DFT results

O vacancy with added N near the amorphous SiO2/amorphous InGaZnO4 interface (model 2), 0.5 Å into the a-InGaZnO4 from interface 1 by HSE06 hybrid DFT (remark: one site in one model; shallow levels aren't counted; the passivant doesn't stay bonded at the defect; includes a wider rearrangement of the stack; a more oxidized form may be more stable; a charge that is stable in HSE06 wasn't tried in r2SCAN) => equilibrium trap charge state with EF at Ev of a-InGaZnO4 5 e
O vacancy next to 2 substitutional N on 2 neighboring O sites, near the interface of amorphous Al2O3 on amorphous InGaZnO4, 5.1 Å into the a-Al2O3 from interface 1 by r2SCAN meta-GGA (remark: one site in one model; shallow levels aren't counted; the defect moves or rebonds away from this site; includes a wider rearrangement of the stack; a more oxidized form may be more stable) => equilibrium trap charge state with EF at Ev of a-InGaZnO4 6 e
Sn substituting for Ga, with F added, near the a-HfO2/a-InGaZnO4 interface, 1.1 Å into the a-InGaZnO4 from interface 1 by TASK (remark: one site in one model; shallow levels aren't counted; the passivant doesn't stay bonded at the defect; includes a wider rearrangement of the stack) => equilibrium trap charge state with EF at Ev of a-InGaZnO4 2 e, equilibrium charge state at EF = EC in a-InGaZnO4 0.00 e